Computed values

DFT (LDA) run on MgIn2O4 [P4122], compare: mixture finished: LDA equilibrium volume = 12.11 Å3/atom, LDA formation energy = -2.183 eV atom⁻¹
DFT (LDA) run on trigonal V4C3S2 [P-3m1], compare: mixture finished: LDA equilibrium volume = 10.95 Å3/atom, LDA formation energy = -0.715 eV atom⁻¹
DFT (LDA) run on orthorhombic scandium iron phosphide ScFeP [Pnma], compare: mixture finished: LDA equilibrium volume = 12.91 Å3/atom, LDA formation energy = -1.203 eV atom⁻¹, largest magnetic moment on any atom from DFT-LDA = 0.00 Bohr magnetons
DFT (LDA) run on Tl2Ag2HfTe4 [P42/mcm], compare: mixture finished: LDA equilibrium volume = 29.89 Å3/atom, LDA formation energy = -0.317 eV atom⁻¹